Calculated properties

Calculations on N on Ge's site next to a vacancy of Ge in diamond-cubic Ge [Fd-3m] (at the measured lattice, charge -2, spin 1/2, about Cs symmetry, nucleus: Ge with 4 Ge at 2.46 to 2.50 Å, 4.44 Å from the atom with the most spin, mean of 2 alike) with DD-PBE0 on HSE06 geometries (remark: probably depends on the cell's size; sensitive to the k-mesh; the isotropic part lacks core polarization) yield a ⁷³Ge Fermi contact hyperfine interaction of -6.87 MHz and a ⁷³Ge anisotropic hf coupling A_aniso (A∥ = A_iso + 2A_aniso) of -0.90 MHz. With r2SCAN on HSE06 geometries, we obtain for a substitutional magnesium impurity complexed with a substitutional germanium impurity in cubic diamond (carbon) (charge -1, spin 1/2, about Cs symmetry, nucleus: Ge with 4 C at 1.86 to 2.01 Å and 1 Mg at 2.25 Å, part of the defect, 2.01 Å from the atom with the most spin) (remark: the isotropic part lacks core polarization) a ⁷³Ge Fermi contact hyperfine interaction of -7.12 MHz and a ⁷³Ge anisotropic hf coupling A_aniso (A∥ = A_iso + 2A_aniso) of -1.23 MHz.